monoclinic In8P5As3 (Pm, No. 6) by LDA (remark: doubtful: the gap is so narrow that the bands may be crossed or inverted) → calculated energy gap 0.14 eV
orthorhombic In3GaPSb3 (Pmm2, No. 25), +3.6% uniaxial strain along [001] by r²SCAN+rVV10 → calculated energy gap 0.00 eV
monoclinic GeSi2N4 (P2_1/m, No. 11), -0.8% uniaxial strain along [010] by HSE06@PBE → calculated energy gap 5.30 eV
rhombohedral Sn2WSiO8 (R3m, No. 160), at 2 GPa by r²SCAN → calculated energy gap 2.30 eV
rhombohedral InGaSe3 (R-3, No. 148) by PBE → calculated energy gap 0.00 eV
orthorhombic HfZr2NbSi4 (Pmm2, No. 25) by PBE → calculated energy gap 0.00 eV
rhombohedral Li2TaNbSe6 (R-3, No. 148) by PBE → calculated energy gap 0.00 eV
tetragonal Sn5MgO6 (P4mm, No. 99), +2.25% biaxial strain in the (001) plane by SCAN → calculated energy gap 0.91 eV
ScBiSe2Te, free-standing 2D crystal by HSE06+D3(BJ) → calculated energy gap 1.24 eV
Ru3Ni (Pmmm), +2% biaxial strain in the (001) plane by PBE → calculated energy gap 0.00 eV
hexagonal InGaSe2 (P-6m2, No. 187) by LDA → calculated energy gap 0.23 eV
AlInGa6As8 (I-42m), -0.5% uniaxial strain along [100] by LDA → calculated energy gap 0.51 eV
TiNbCN (Cm), +1.5% biaxial strain in the (001) plane, other dimensions held by r²SCAN → calculated energy gap 0.00 eV
Ga3AlP3As (Cm), +3% biaxial strain in the (001) plane, other dimensions held by HSE06@PBE → calculated energy gap 1.61 eV
trigonal CdHgSSe (P3m1, No. 156) by PBE0 → calculated energy gap 1.46 eV
tetragonal lead titanium oxide (P4mm, No. 99), at 4 GPa by GLLB-SC → calculated energy gap 3.05 eV
monoclinic ZrTaVSi6 (P2, No. 3) by r²SCAN+rVV10 → calculated energy gap 0.00 eV
tetragonal Pt4CuAl10 (I4/mmm, No. 139), +2.4% uniaxial strain along [110] by PBE → calculated energy gap 0.00 eV
tetragonal LaMnZn2 (P4/mmm, No. 123), -0.75% biaxial strain in the (001) plane by PBEsol → calculated energy gap 0.00 eV
alpha-SnSe (Pnma), +2.4% biaxial strain in the (100) plane by GW (G0W0@PBE) → calculated energy gap 0.99 eV; vs experiment: unstrained SnSe (Pnma): band gap 0.86 eV (300 K, indirect)
monoclinic Ta3NbCN3 (Cm, No. 8), at 3 GPa by SCAN → calculated energy gap 0.00 eV
antifluorite potassium hexachlorostannate(IV) by HSE06 → calculated energy gap 3.73 eV
tetragonal Ru2PtNi (P4/mmm, No. 123), on the lattice of Fe2PtNi by LDA → calculated energy gap 0.00 eV
trigonal W2SSe3 (P3m1, No. 156) by HSE06@PBE → calculated energy gap 1.22 eV